When the etch step (*O)Si(CH3)3 + H2O(g) → (*O)Si(CH3)2(OH) + CH4(g) (H2O replacing CH3) on SiO2(101) (α-cristobalite) with a trimethylsilyl (TMS) coverage of 2.4 nm⁻², bound through O, and an OH coverage of 2.4 nm⁻² (1.63 nm² cell) is calculated with ωB97M-V//r2SCAN+rVV10 with a CCSD(T) cluster correction (remark: not checked against measurements; includes a rearrangement after desorption), the desorption energy of the product molecule is -0.03 eV.
When the etch step (*Si)2(*SiF)Si• + Br2(g) → (*Si)2(*SiF)SiBr + Br(g) (the dangling bond taking Br from Br2) on fluorine-passivated Si(100)-2×1 surface with one fluorine atom on each dimer atom (1.18 nm² cell) is calculated with r2SCAN+rVV10 (remark: not checked against measurements; other bonds change too), the desorption energy E_des of the volatile product is 1.76 eV.